First-principles data

compound & symmetry & case & theory & remark & result & expt. \\
\hline
Ge3Se4 & C2/m & (010) facet, 3.7 Å thick layer & r²SCAN & doubtful & density of states within about 0.2 eV of the Fermi level 0.274 states/eV per atom & - \\
B1 UAs & - & - & rVV10 & - & density of states within about 0.2 eV of the Fermi level 2.331 states/eV per atom; mean Fermi velocity 1.420 10⁵ m/s; spin polarisation near the Fermi level 66.05 %; largest spin moment on one atom 1.913 μB & ordered moment = 2.2 μB (for U) \\
PaO2 & Fm-3m & (110) facet, 9.5 Å thick layer & r²SCAN & - & density of states within about 0.2 eV of the Fermi level 1.154 states/eV per atom & - \\
AlTi4SiN2 & P-6m2 & - & LDA & - & density of states within about 0.2 eV of the Fermi level 0.463 states/eV per atom & - \\
SrZn2GeSi & I4mm & (100) surface, 6.5 Å film & HSE06 & doubtful & density of states within about 0.2 eV of the Fermi level 0.364 states/eV per atom & - \\
InPd2SrSi & P4/nmm & - & rev-vdW-DF2 & - & density of states within about 0.2 eV of the Fermi level 0.571 states/eV per atom & - \\
In3Pt2Y2 & C2/m & - & GGA-PBEsol & - & density of states within about 0.2 eV of the Fermi level 0.690 states/eV per atom; shear modulus (Hill average) 33.43 GPa; Young's modulus (Hill average) 90.38 GPa; Poisson's ratio (Hill average) 0.352; longitudinal speed of sound in a polycrystal 3.816 km/s; transverse speed of sound in a polycrystal 1.825 km/s & - \\
Pt3Co & R-3m & (11-20) facet, 6.8 Å thick layer & HSE06 & - & density of states within about 0.2 eV of the Fermi level 0.469 states/eV per atom; spin polarisation near the Fermi level -21.65 %; largest spin moment on one atom 2.448 μB & - \\